{"compound": "rhombohedral SnIn6Te10", "space_group": "No. 166", "method": "rVV10", "V/N [Å³ per atom]": 32.5}